Computed values

With DD-RSH-CAM, we obtain for substitutional rhodium on the silicon site in zincblende Ge0.5Si0.5 (remark: unreliable, as a larger cell changes the relaxation energy greatly) a mean phonon energy (electron capture at charge +1) of 30 meV. With r2SCAN with HSE06 band edges, we obtain for substitutional nickel in Ge-I (remark: an unsure finite-size correction; unreliable, as a larger cell changes the relaxation energy greatly; this method missed its lab check on levels) a mean phonon energy (electron capture at charge 0) of 22 meV. Calculations on La on B's site in zinc-blende BP (F-43m) with r2SCAN with HSE06 band edges (remark: not converged with the cell's size; unreliable, as a larger cell changes the relaxation energy greatly) yield a mean phonon energy (electron capture at charge +1) of 49 meV.